First-principles data

According to r2SCAN, monoclinic Ti4GaSn in No. 12 has a total DOS at the Fermi energy calculated with SOC of 0.57 per eV per atom.

At the r2SCAN level, monoclinic CuPdSe in No. 12 shows a DOS at E_F of 0.53 per eV per atom.